PET-MAD-S 1.6 (machine-learned potential) predicts that tetragonal Ti2WB2 (No. 127) (remark: without LO-TO splitting) has a top optical phonon of 627 cm⁻¹.
SevenNet-0 (machine-learned potential) gives CaRh2TlSi (I4mm) (at 5 GPa) a lowest optical phonon at the zone centre (negative if imaginary) of 80.15 cm⁻¹.
CAM-B3LYP gives cubic NaZnSb (No. 216) a calculated band gap of 3.02 eV.
GGA-PBEsol gives orthorhombic BeCd3Se2Te2 (No. 25) (lattice fixed to that of BeHg3Se2Te2) a calculated smallest direct gap of 0.606 eV.
r2SCAN+SOC predicts that rhombohedral Ge2Si3C2 (No. 160) has a volume of 15.0 Å³ per atom.
PET-OMat-S (machine-learned potential) gives tetragonal LaCu2HgSi (No. 107) (remark: without LO-TO splitting) a top optical phonon of 308 cm⁻¹.
HSE06 predicts that rhombohedral ScCuSeTe (No. 166) has a calculated band gap of 1.37 eV.
GGA-PBEsol gives tetragonal SrRhZnAl2 (No. 107) a volume of 19.6 Å³ per atom.